First-principles data

AlP (F-43m) at a substitutional Si doping level of 3.8×10²⁰ cm⁻³ (Al-site dopant fraction x = 1.56%), periodic dopants in charge state q = 0, undoped lattice parameters from r2SCAN, w/o SOC by HSE06 on r2SCAN geometries (remark: not checked against measurements) => Fermi energy measured from the bottom of the conduction band for rigid filling of the undoped host bands with as many electrons 0.241 eV, density of states at the Fermi energy for a rigid-band model of the pristine host with equal electron density 2.6e+21 per eV per cm³
InGaZnO4 (space group R3m) doped with 1.4×10²¹ cm⁻³ V on 11.1% of the Zn sites, Ga/Zn layer-ordered crystal, periodic neutral dopants, pristine r2SCAN cell, no SOC by LAK on r2SCAN geometries (remark: not checked against measurements) => electron Fermi energy referenced to the conduction band edge 1.271 eV
Zn2SnO4 (P4122) containing 7.7×10²⁰ cm⁻³ substitutional In on Zn sites (3.12% site fraction), neutral dopant in a periodic supercell, site coordinated by 6 O, undoped r2SCAN lattice parameters, site symmetry 2, without SOC by r2SCAN (remark: not checked against measurements; another form is close in energy, and other methods may prefer it) => Fermi energy measured from the bottom of the conduction band in the dopant-free host with as many added electrons and a uniform neutralizing background 0.969 eV
GaSb (F-43m) with Si on 3.12% of the Ga sites (5.5×10²⁰ cm⁻³), periodic array of neutral dopants, at the undoped r2SCAN+rVV10 lattice, no spin-orbit coupling by LAK on r2SCAN geometries (remark: not checked against measurements; the sampled k-points may miss some valleys) => Fermi energy measured from the bottom of the conduction band in the dopant-free host with as many added electrons and a uniform neutralizing background 0.462 eV
Br-doped 2H-MoTe2 (P63/mmc) with 1.56% of Te sites substituted (4.1×10²⁰ cm⁻³), bulk van der Waals crystal, ordered neutral dopants, lattice fixed at undoped-host r2SCAN+rVV10 values, 3m site, without spin-orbit coupling by LAK on r2SCAN+rVV10 geometries (remark: not checked against measurements; another form is close in energy, and other methods may prefer it; the sampled k-points may miss some valleys) => Fermi energy measured from the bottom of the conduction band in the dopant-free host with as many added electrons and a uniform neutralizing background 0.106 eV
cubic SrTiO3 (Pm-3m) with Nb on 6.25% of the Ti sites (1.0×10²¹ cm⁻³), periodic array of neutral dopants, at the undoped r2SCAN lattice, no spin-orbit coupling by LAK on r2SCAN geometries (remark: not checked against measurements; forms that distort the whole host were lower) => Fermi energy measured from the bottom of the conduction band in the dopant-free host with as many added electrons and a uniform neutralizing background 0.149 eV
AlP (F-43m) at a substitutional Te doping level of 7.6×10²⁰ cm⁻³ (P-site dopant fraction x = 3.12%), periodic dopants in charge state q = 0, undoped lattice parameters from r2SCAN, w/o SOC by TASK on r2SCAN geometries (remark: not checked against measurements; the Fermi level is uncertain) => electron Fermi energy referenced to the conduction band edge 0.329 eV
BP (F-43m) with 6.25% of the P atoms replaced by S (2.7×10²¹ cm⁻³), periodic dopants in charge state q = 0, undoped lattice parameters from r2SCAN, w/o SOC by r2SCAN (remark: not checked against measurements) => electron Fermi energy referenced to the conduction band edge 0.446 eV